Computed values

With PET-OMat-S+D3(BJ) (machine-learned potential), we obtain for MoSSe (space group P63mc, No. 186) (-0.8% uniaxial deformation along [1-100]) an energy relative to the unstrained cell of 0.673 meV/atom and a uniaxial stress, positive in tension of -1.454 GPa.

Calculations on a 2D form of Mo2SSe3 (biaxially strained in plane by +1.5%) with PBEsol yield an energy relative to the unstrained cell of 6.223 meV/atom and a mean in-plane stress, positive in tension of 2.138 N/m.